{"compound": "h-BN", "space_group": "P6_3/mmc", "system": "Vac_N–Si_B, at the measured lattice, charge +1, spin 1/2, about C2 symmetry, nucleus: B with 2 N at 1.41 to 1.42 Å, with the most spin, mean of 2 alike", "method": "PBEsol on HSE06 geometries", "isotropic ¹¹B hyperfine coupling constant [MHz]": 163, "A_dip(¹¹B) (A∥ = A_iso + 2A_dip) [MHz]": 16.8, "net unpaired spin inside the atomic Voronoi polyhedron [electrons]": 0.276}